Calculated properties

compound, space group, case, functional, remark, result
InPr3C, Pm-3m, -, DFT-PBE, -, mean density of states in a window of roughly ±0.2 eV centred on EF 3.952 states/eV per atom; spin polarization ratio near the Fermi energy 84.89 %; largest single-site spin moment (m_max) 1.889 Bohr magnetons
Cs3As, Fm-3m, at a pressure of 2 GPa, DFT-PBEsol, -, computed energy band gap 0.6 eV
VHfC, Pnma, -, MACE-MPA-0 (machine-learned potential), without LO-TO splitting, highest Γ-point phonon frequency 515 1/cm
BAlAsBi, P3m1, -, PET-OMat-S (machine-learned potential), -, wavenumber of the lowest-lying optical phonon at the Brillouin zone centre (negative if imaginary) 42.39 1/cm